Calculated properties

GdCeSe3 (#62) by r²SCAN+rVV10 -> mean Bader charge (Ce) 1.80 e, mean Bader charge (Gd) 1.85 e, mean Bader charge (Se) -1.22 e
K2FeCr2O8·2H2O (#2) by r²SCAN+U -> mean electron effective mass 8.10 electron masses
C24H24Cl6Cu2N4O8 (#2) by r²SCAN+rVV10 -> nearest neighbours (H–C) 1.08 Å, nearest neighbours (C–O) 1.26 Å, nearest neighbours (N–C) 1.32 Å, nearest neighbours (N–N) 1.33 Å, nearest neighbours (C–C) 1.38 Å, nearest neighbours (C–Cl) 1.77 Å
AgIBr2 (C2/m) by r²SCAN+rVV10 -> electron mass (at 15° from [101]) 0.12 m_e, electron mass (along b) 1.2 m_e, electron mass (at 20° from [10−1]) 2.6 m_e
Ni3CaGe2 (#191) by DFT-r2SCAN -> interband ε2 (0.5 eV) 54, interband ε2 (0.75 eV) 34, interband ε2 (1 eV) 33, interband ε2 (1.25 eV) 22, interband ε2 (1.5 eV) 13, interband ε2 (2 eV) 11
InPO4 (indium phosphate) (#141) by DFT-r2SCAN -> formation energy -2.21 eV per atom
CrAc6Ge2S14 (#1) by r²SCAN+rVV10 -> mean Bader basin volume (Cr) 12.3 Å³, mean Bader basin volume (Ac) 24.0 Å³, mean Bader basin volume (Ge) 12.2 Å³, mean Bader basin volume (S) 28.7 Å³
Sn4Cu3PdCa2 (#115) by DFT-r2SCAN -> width of hyperbolic range 0.00 eV, mean interband ε2 from 800 to 2500 nm 32
Pd2ThLu (#38) by DFT-r2SCAN -> quadrupole coupling size (Th) 1132 MHz, highest NQR line (Th) 323 MHz
AuNi2Mo (#123) by DFT-r2SCAN -> quadrupole coupling size (Ni) 1.43 MHz, highest NQR line (Ni) 0.717 MHz
Tb2PrNa3Te6 (#12) by r²SCAN+rVV10 -> electron density of states mass 1.2 m_e, effective density of conduction states at 300 K 3.3e+19 per cm³, distance to the next conduction band 0.27 eV, hole mass 0.56 m_e, hole density of states mass 1.0 m_e, effective density of valence states at 300 K 2.6e+19 per cm³
Rb6H4Se (#63) by r²SCAN+rVV10 -> electron density of states mass 1.3 m_e, effective density of conduction states at 300 K 3.9e+19 per cm³, distance to the next conduction band 0.00 eV, hole mass 2.3 m_e, hole density of states mass 6.1 m_e, effective density of valence states at 300 K 3.8e+20 per cm³
Ga4Zn2Ag2Mg3 (#164) by DFT-r2SCAN -> electrons per atom (filled shells, Ag 4d) 9.8, band centre from the Fermi level (filled shells, Ag 4d) -5.51 eV, electrons per atom (filled shells, Zn 3d) 9.9, band centre from the Fermi level (filled shells, Zn 3d) -7.67 eV, electrons per atom (filled shells, Ga 4s) 1.5, band centre from the Fermi level (filled shells, Ga 4s) -6.19 eV
Au5Pd4Y (#12) by DFT-r2SCAN -> electrons per atom (filled shells, Y 4d) 2.0, band centre from the Fermi level (filled shells, Y 4d) -3.53 eV, electrons per atom (filled shells, Pd 4d) 9.4, band centre from the Fermi level (filled shells, Pd 4d) -2.47 eV, electrons per atom (filled shells, Au 5d) 9.7, band centre from the Fermi level (filled shells, Au 5d) -4.36 eV
AlMg4Sc5 (#123) by DFT-r2SCAN -> plasma frequency 3.18 eV, rms Fermi velocity 3.30 ×10⁵ m/s, resistivity times mean free path 18.0 ×10⁻¹⁶ Ω m², lowest plasma frequency 2.91 eV, highest plasma frequency 3.31 eV, resistivity times mean free path along best axis 16.0 ×10⁻¹⁶ Ω m²
Hg3GeO4 (#1) by DFT-HSE06 -> computed least direct gap 3.28 eV, computed band gap with spin-orbit coupling 2.79 eV, computed least direct gap with spin-orbit coupling 3.27 eV
AlRu6Si5 (#71) by DFT-r2SCAN -> elastic constant (C44) 80.7 GPa, elastic constant (C55) 190 GPa, elastic constant (C66) 86.4 GPa
AlZn8Ag2 (#12) by DFT-r2SCAN -> reflectance (450 nm) 78 %, reflectance (550 nm) 83 %, reflectance (633 nm) 86 %, reflectance (650 nm) 87 %
Am2MnCuO6 (#14) by r²SCAN+U -> site moments (Cu) -0.58 μB, site moments (Mn) 2.81 μB, site moments (Am) 5.29 μB
C8H8N6O12 (#2) by r²SCAN+rVV10 -> mean Bader charge (C) 0.84 e, mean Bader charge (H) 0.11 e, mean Bader charge (O) -0.67 e, mean Bader charge (N) 0.08 e
MoW2Nb8 (#12) by DFT-r2SCAN -> permittivity at 633 nm (ε1) -4.1, permittivity at 633 nm (ε2) 25
ZnIr2Si (#225) by DFT-r2SCAN -> plasma frequency 5.12 eV, rms Fermi velocity 6.85 ×10⁵ m/s, resistivity times mean free path 17.0 ×10⁻¹⁶ Ω m²
Au3Pd3Hf2 (#155) by DFT-r2SCAN -> formation energy -0.66 eV per atom
AgFe4Zr (#216) by DFT-r2SCAN -> mean Bader charge (Zr) 1.52 e, mean Bader charge (Fe) -0.25 e, mean Bader charge (Ag) -0.52 e